Computed values

[r²SCAN] amorphous ternary oxide containing indium and zinc in a mole ratio of 2 to 1, O atom (bonded to 1 In and 2 Zn; 3.69 Å from the defect) at an O vacancy (charge +2; the missing O was bonded to 3 In; nearest metals In at 2.3 Å, In at 2.7 Å, In at 2.8 Å, Zn at 2.9 Å and Zn at 3.0 Å) (remark: not checked against measurements; a learned potential made the glass; includes a lasting rearrangement of the glass; without the cell's charged background, about 0.2 eV higher per unit of positive charge; with the core hole its sign may differ): initial-state O 1s binding-energy shift (relative to its element's mean in the defect-free film) = 0.03 eV, initial-state O 1s binding-energy shift (relative to the same atom without the defect) = 0.28 eV
[LC-ωPBE-D3(BJ)/SMD//B3LYP-D4] cleavage of the Mo–O bond by HCl in water for the MoO2(OH)-OMoO2OH cluster model of MoO3, pathway with the new ligand coordinating to the metal first, 3 additional explicit waters, preformed etchant complex at 1 mol/L (remark: this method missed its lab check; the metal has fewer neighbors than in many solids, so may react far more easily than its film; the metal may hold too few waters; ωB97M-V's barriers on metals are below measured ones; forms with a further bridge, which can be much lower, were left out): Gibbs energy barrier at 25 °C (largest rise from the reactants or any minimum reached first) = 44.0 kJ/mol, log10 of the Eyring rate per bond in s⁻¹ (25 °C, 1 mol/L of preassociated etchant) = 5.1
[r2SCAN+rVV10] a single Pb adatom on Au(111): distance to the nearest Au atom (at its lowest site) = 2.79 Å, height above the clean surface's outermost atom (at its lowest site) = 2.19 Å, Bader charge (at its lowest site) = 0.67 e, magnitude of its Hirshfeld spin moment (at its lowest site) = 0.00 μB, energy in the hcp hollow less that in the fcc hollow = 0.079 eV
[LC-ωPBE-D3(BJ)/SMD//B3LYP-D4] the aqueous cleavage of the Zr-N bond of ZrF3-NH2 (a cluster model of the oxidised surface of a nitride of Zr) by HF with H3O⁺, 3 further explicit waters, etchant at 1 mol/L, its parts already together, a path on which the metal first binds the new group (remark: this method missed its lab check; the change with temperature is unreliable; the metal has fewer neighbors than in many solids, so may react far more easily than its film; the metal may hold too few waters; ωB97M-V's barriers on metals are below measured ones): log10 of the Eyring rate per bond in s⁻¹ (80 °C, 1 mol/L of preassociated etchant) = 4.4